Calculated properties

Q: What does PBE give for Ta₂NbB₆ [No. 191]?
A: The volume is 9.2 Å³ per atom.

Task: estimate the r2SCAN+rVV10 result for YNBr [No. 12].
Answer: volume 20.6 Å³ per atom